Formula, System, Method, Remark, BDE(0 K) [eV]
gas-phase dissociation Mo(NtBu)H → MoH + NtBu, -, PBE0-D3(BJ)//ωB97X-D3(BJ), not checked against measurements, 3.88
gas-phase dissociation TiCpMe2 → TiMe2 + Cp, -, ωB97M-V//ωB97X-D3(BJ), not checked against measurements, 4.10
gas-phase dissociation Mo(NtBu)(NMe2)2 → Mo(NMe2)2 + NtBu, -, B2GP-PLYP-D3(BJ)//ωB97X-D3(BJ), not checked against measurements; a ground state's spin is unsure, 5.19
gas-phase dissociation MoCp(CO)2(NO) → Mo(CO)2(NO) + Cp, -, B2GP-PLYP-D3(BJ)//ωB97X-D3(BJ), not checked against measurements; the double hybrid and the other functionals disagree; spin-contaminated, 6.05
the gas-phase dissociation PCl3 → PCl2 + Cl, -, ωB97M-V//ωB97X-D3(BJ), not checked against measurements, 3.32
the gas-phase dissociation Ge(OH)2 → Ge(OH) + OH, -, r2SCAN-D4//ωB97X-D3(BJ), not checked against measurements, 4.46
gas-phase SeCl(SH) fragmenting into Se(SH) and atomic chlorine, -, ωB97M-V//ωB97X-D3(BJ), not checked against measurements, 2.39
loss of CO from MoCl2(CO)3 to give MoCl2(CO)2 in the gas phase, -, r2SCAN-D4//ωB97X-D3(BJ), not checked against measurements; a ground state's spin is unsure, 1.06
gas-phase dissociation Ru(PhEt)(cod) → Ru(cod) + PhEt, "PhEt: ethylbenzene, cod: 1,5-cyclooctadiene", ωB97M-V//ωB97X-D3(BJ), not checked against measurements, 2.64
loss of NH2 from SiH3(NH2) to give SiH3 in the gas phase, -, PBE0-D3(BJ)//ωB97X-D3(BJ), not checked against measurements, 4.17
gas-phase SnClBr3 fragmenting into SnClBr2 and atomic bromine, -, CCSD(T)//ωB97X-D3(BJ), not checked against measurements, 2.99
gas-phase dissociation SiH(OMe)2 → SiH(OMe) + OCH3, -, PBE0-D3(BJ)//ωB97X-D3(BJ), not checked against measurements, 3.30
gas-phase dissociation SiMe(OH) → SiMe + OH, -, CCSD(T)//ωB97X-D3(BJ), not checked against measurements, 5.25
the gas-phase dissociation Zr(OtBu)3 → Zr(OtBu)2 + OtBu, -, B2GP-PLYP-D3(BJ)//ωB97X-D3(BJ), not checked against measurements, 5.45
gas-phase dissociation Si(NMe2)(OH) → Si(NMe2) + OH, -, CCSD(T)//ωB97X-D3(BJ), not checked against measurements, 5.14
gas-phase ReF3 fragmenting into ReF2 and atomic fluorine, -, B2GP-PLYP-D3(BJ)//ωB97X-D3(BJ), not checked against measurements, 4.71